(OH + H)/Si(100)-(2×1) (one pair per dimer, all OH on one side of the row), surface Si atom (bonded to 3 Si, and to N of the adsorbate; 2.8 Å below the adsorbate-free surface's top heavy atom) beside reacted NF3 (split into N (on Si) and 3 × F (on Si)), coverage 0.85 per nm² by PBEsol ΔSCF on r²SCAN+rVV10 geometries (remark: other products may be lower) → Si 2p3/2 core ionization energy (relative to the vacuum level of the surface with no adsorbate, calibrated using one experimental peak) 104.32 eV, ΔE_B(Si 2p3/2) relative to the substrate line 0.61 eV
amorphous indium zinc oxide with an atomic In:Zn ratio of 2:1, H atom (of a hydroxyl; nearest O at 0.976 and 1.90 Å; its O has In at 2.14 Å (which has 6 O), In at 2.17 Å (6 O)) at interstitial H (charge -1; as a hydroxyl; nearest metals In at 2.5 Å, In at 2.8 Å, In at 2.8 Å, In at 3.1 Å and In at 3.4 Å) by r2SCAN (remark: such values missed their lab check, which had only other elements; a learned potential made the glass; metals trap two of the electrons, and in HSE06 such forms are almost never as stable as charge +1; includes a lasting rearrangement of the glass) → ²H quadrupole coupling constant C_Q 0.262 MHz, quadrupolar asymmetry parameter η_Q 0.05
4H-SiC, point defect Si_C, 4H polytype, charge +1, spin 1/2, on the quasi-cubic site of C, about C1 symmetry, nucleus: C with 4 Si at 1.87 to 1.91 Å, 3.11 Å from the atom with the most spin, mean of 2 alike by r²SCAN on HSE06 geometries → N↑ − N↓ in the atom's Voronoi cell 0.105 electrons
HfCl4 on the (0001) face of β-Si3N4 with surface densities of 6.0 nm⁻² Cl and 6.0 nm⁻² NH, coverage 0.67 per nm², intact by r²SCAN+rVV10 → shortest nonbonded Cl···Cl distance between adsorbate and surface 3.65 Å, largest Δd(Hf-Cl) on adsorption 0.001 Å
ZnInGaO4 [R3m], point defect P_Zn, ordered model, charge +3, no free-carrier scattering, averaged over directions by HSE06 (partly with r²SCAN force constants) + T-matrix and Boltzmann transport (remark: the same calculation in r2SCAN missed its lab check on dopants that give free carriers; the defect's scattering is probably a little low; the real, disordered material conducts heat much less well) → 300 K lattice thermal conductivity at a defect density of 1E17 cm-3 25.4 W/mK, κ_L at room temperature with 1 × 10¹⁸ defects/cm³ 25.2 W/mK, k_L (300 K, defect conc. 1e19 cm⁻³) 23.5 W/mK, 300 K lattice thermal conductivity at a defect density of 1E20 cm-3 16.8 W/mK, phononic thermal conductivity at room temperature with 1 × 10²¹ defects per cubic centimetre 8.49 W/mK
C [Fd-3m], interstitial Au, in the lowest form on its migration path by PBEsol (remark: the same calculation in r2SCAN missed its lab check) → trace of the relaxation volume tensor for q = +1, E_F at the VBM 25.0 Å^3, V_rel (q = +1, E_F = CBM) 25.8 Å^3
layered hexagonal GaN alloyed with B (16.7% of the cation sublattice), flat layers imposed, clamped to the wurtzite phase's (0001) plane at +3% biaxial strain, one quasi-random Ga40B8N48 cell by r²SCAN+rVV10 → mean Bader net atomic charge on gallium 1.68 e, mean Bader net atomic charge on boron 2.25 e, mean Bader net atomic charge on nitrogen -1.78 e
H2S/GaSb(110) adsorption system with a bare substrate, coverage 0.63 per nm², intact by HSE06-D3//r²SCAN+rVV10 (remark: the same calculation in r2SCAN+rVV10 missed its lab check) → adsorption energy, defined as E(adsorbate/surface) − E(surface) − E(free adsorbate) -0.89 eV
perovskite-type CaTiO3, (001) film clamped to the lattice of SrMoO3, space group Pmn21, pseudocubic axes a ≤ b by r²SCAN+rVV10 (remark: not checked against measurements; the cell is polar, so this may be a frozen ferroelectric's response) → ionic polarisation using formal charges 30.4 μC cm⁻²
initially bare anatase TiO2(101), after adsorbing 1.7 HF per nm², removal of one surface atom as H2O(g), 1.16 nm² cell by r²SCAN+rVV10 (remark: not checked against measurements; an upper bound) → minimum removal energy over the sites sampled, any ligands coming from the surface 1.70 eV
amorphous Al2O3 with 7.2 F per nm², etch step *AlF2 + *O + HF(g) + H2O(g) → *AlF2-F + *O-H + H2O(g) (HF splitting its H-F bond over AlF2 and O, with H2O as the proton's relay), at a site with one Al that starts bonded to F at 1.65, F at 1.72, O at 1.79 and O at 1.82 Å, 1.11 nm² cell by r²SCAN+rVV10 (remark: one patch of a glass that a learned potential made; one site of one small amorphous model; other bonds change too; the surface is metastable, as it has a lower form) → length of the newly formed Al–F bond in the product 1.76 Å, length of the newly formed O–H bond in the product 0.98 Å
alpha-cristobalite SiO2(101) with 4.9 surface hydroxyls per nm² present as single silanols, reaction O-H* + MoCl5 → O-MoCl4* + HCl, 1.63 nm² cell by r²SCAN+rVV10 → H–Cl separation at the saddle point for the bond that forms 1.49 Å, Mo–O separation at the saddle point for the bond that forms 1.85 Å, O–H separation at the saddle point for the bond that breaks 1.30 Å, Mo–Cl separation at the saddle point for the bond that breaks 2.57 Å, lower bound for the imaginary normal-mode frequency of the first-order saddle point 180 cm⁻¹, zero-point energy of the transition state less that of the separated reactants -0.10 eV